First-principles data

| Crystal | Symmetry | System | Method | Result |
|---|---|---|---|---|
| cesium uranyl tetrachloride | C2/m, no. 12 | - | M05 | calculated smallest direct gap 5.013 eV |
| C7H5P | Pc | - | HSE06+D3 | calculated smallest direct gap 4.152 eV; hole mass (harmonic mean over directions) 2.795 m_e |
| ZnNa4Sb2 | R-3m, no. 166 | - | HSE06 | calculated smallest direct gap 1.508 eV |
| AuAl3O6 | P-1, no. 2 | at 6 GPa | SCAN0 | calculated smallest direct gap 4.796 eV |